Simulation summary

crystal & space group & functional & result \\
\hline
Ni9Ge2S2 & I-4m2 & r²SCAN & d$_{NN}$(Ni–S) 2.19 Å; d$_{NN}$(Ni–Ge) 2.47 Å; NN Ni–Ni separation 2.48 Å \\
Ba$_{2}$SeICl & P3m1, trigonal & r²SCAN+rVV10 & d$_{NN}$(Ba–Se) 3.07 Å; d$_{NN}$(Ba–Cl) 3.10 Å; d$_{NN}$(Ba–I) 3.65 Å \\
BaLaSn & I4/mmm, tetragonal & r²SCAN & d$_{NN}$(La–Sn) 3.42 Å; d$_{NN}$(Ba–Sn) 3.70 Å \\
NaVO(PO$_{4}$) & Pnma, orthorhombic & r²SCAN+U & d$_{NN}$(P–O) 1.53 Å; d$_{NN}$(V–O) 1.65 Å; d$_{NN}$(Na–O) 2.24 Å \\
SrThCu$_{2}$Ge$_{2}$ & P$\bar{3}$m1, trigonal & r²SCAN & d$_{NN}$(Cu–Ge) 2.47 Å; d$_{NN}$(Th–Ge) 3.11 Å; d$_{NN}$(Sr–Cu) 3.34 Å \\
La$_{2}$Cu$_{2}$AsO$_{2}$S & P4mm, tetragonal & r²SCAN & d$_{NN}$(La–O) 2.36 Å; d$_{NN}$(Cu–As) 2.43 Å; d$_{NN}$(Cu–S) 2.45 Å \\
La$_{10}$Si$_{17}$ & Imm2, orthorhombic & r²SCAN & NN Si–Si separation 2.37 Å; d$_{NN}$(La–Si) 3.16 Å \\
Ca$_{2}$MgAl$_{2}$Si$_{3}$O$_{12}$ & P$\bar{1}$, triclinic & r²SCAN & d$_{NN}$(Si–O) 1.59 Å; d$_{NN}$(Al–O) 1.73 Å; d$_{NN}$(Mg–O) 2.03 Å; d$_{NN}$(Ca–O) 2.32 Å \\
C$_{13}$H$_{14}$FNO$_{6}$ & P$\bar{1}$, triclinic & r²SCAN+rVV10 & d$_{NN}$(C–H) 1.08 Å; d$_{NN}$(C–O) 1.20 Å; d$_{NN}$(O–N) 1.23 Å; NN C–C separation 1.38 Å; d$_{NN}$(C–F) 1.38 Å \\
FeGa & R-3m & r²SCAN & d$_{NN}$(Fe–Ga) 2.48 Å; NN Fe–Fe separation 2.49 Å \\
LiAlP$_{2}$Se$_{6}$ & C2, monoclinic & r²SCAN+rVV10 & d$_{NN}$(P–Se) 2.20 Å; d$_{NN}$(Al–Se) 2.57 Å; d$_{NN}$(Li–Se) 2.75 Å \\
PrNiGe & Pnma, orthorhombic & r²SCAN & d$_{NN}$(Ni–Ge) 2.51 Å; d$_{NN}$(Pr–Ni) 2.97 Å \\
ScNiSi2 & Immm & r²SCAN & d$_{NN}$(Ni–Si) 2.23 Å; d$_{NN}$(Sc–Si) 2.73 Å; d$_{NN}$(Sc–Ni) 2.92 Å \\
C5H4MnN2O5 & P21 & r²SCAN+rVV10 & d$_{NN}$(O–H) 0.98 Å; d$_{NN}$(N–H) 1.03 Å; d$_{NN}$(C–H) 1.08 Å; d$_{NN}$(C–O) 1.25 Å; d$_{NN}$(C–N) 1.32 Å; d$_{NN}$(Mn–O) 2.11 Å \\
BaAgBi3 & Pmn21 & r²SCAN+rVV10 & d$_{NN}$(Ag–Bi) 2.85 Å; d$_{NN}$(Ba–Bi) 3.42 Å \\
PbMn(SO$_{4}$)$_{2}$ & P4$_{3}$2$_{1}$2, tetragonal & r²SCAN+U & d$_{NN}$(S–O) 1.48 Å; d$_{NN}$(Mn–O) 2.16 Å; d$_{NN}$(Pb–O) 2.53 Å \\
cubic NaTaO$_{3}$ & - & r²SCAN & d$_{NN}$(Ta–O) 1.97 Å; d$_{NN}$(Na–O) 2.79 Å \\
Sc$_{6}$SiTe$_{2}$ & Pnma, orthorhombic & r²SCAN & d$_{NN}$(Sc–Si) 2.74 Å; d$_{NN}$(Sc–Te) 2.87 Å \\
Fe2RhPt & P4/mmm & r²SCAN & d$_{NN}$(Fe–Pt) 2.63 Å; d$_{NN}$(Fe–Rh) 2.63 Å \\
Fe$_{2}$SbCl$_{8}$ & C2/m, monoclinic & r²SCAN+U+rVV10 & d$_{NN}$(Fe–Cl) 2.17 Å; d$_{NN}$(Sb–Cl) 2.61 Å \\
K$_{3}$Ag$_{2}$Zr$_{4}$F$_{23}$ & P2$_{1}$/c, monoclinic & r²SCAN & d$_{NN}$(Zr–F) 1.99 Å; d$_{NN}$(Ag–F) 2.05 Å; d$_{NN}$(K–F) 2.61 Å \\
Sr$_{7}$Ge$_{3}$N$_{2}$ & Cmmm, orthorhombic & r²SCAN & d$_{NN}$(Sr–N) 2.42 Å; NN Ge–Ge separation 3.07 Å; d$_{NN}$(Sr–Ge) 3.31 Å \\
CeCoPH & P4/nmm, tetragonal & r²SCAN & d$_{NN}$(Co–P) 2.24 Å; d$_{NN}$(Ce–H) 2.40 Å \\
MoH5C9O3F3 & P1 & r²SCAN+rVV10 & d$_{NN}$(H–C) 1.08 Å; d$_{NN}$(C–O) 1.15 Å; d$_{NN}$(C–F) 1.36 Å; d$_{NN}$(Mo–C) 1.98 Å \\